{"compound": "rubidium indium oxide (RbInO2)", "space_group": "R3m", "method": "HSEsol", "mean atomic volume [Å³/atom]": 15.1}
{"compound": "intermetallic LaNiCu2", "space_group": "R3m", "method": "BLYP", "mean atomic volume [Å³/atom]": 19.4}